Simulation summary

TiTa3Co7Cu (P3m1), Ni substituting for Co (next to 6 Co), 1 in 21 / r2SCAN+rVV10 (remark: doubtful: it includes the strain energy of another functional's geometry) / substitutional energy: -0.21 eV
CuAl2Se4 (P-42m), P substituting for Se, 1 in 16 / r2SCAN+SOC (remark: doubtful: it includes the strain energy of another functional's geometry) / substitutional energy: 1.37 eV